Simulation summary

DFT-PBEsol run on SrPt2Zn3 [P6/mmm], +2.25% shear strain between [11-20] and [1-100] (remark: without LO-TO splitting) finished: highest zone-center phonon = 226 cm⁻¹
Stillinger-Weber (force field) run on Cd4ZnS5 [I-4m2] (remark: without LO-TO splitting) finished: highest zone-center phonon = 437 cm⁻¹
DFT-PBEsol run on Co3Zn [P-6m2] finished: density of states within about 0.2 eV of the Fermi level = 0.965 states/eV per atom, mean Fermi velocity = 2.604 10⁵ m/s, spin polarisation near the Fermi level = -48.56 %, shear modulus (Hill average) = 73.67 GPa, Young's modulus (Hill average) = 196.4 GPa, elastic constant C11 = 290.6 GPa
DFT (LDA) run on In₂GaAlAs₄ [Cm] (remark: doubtful: it includes the strain energy of another functional's geometry) finished: formation energy = -0.26 eV per atom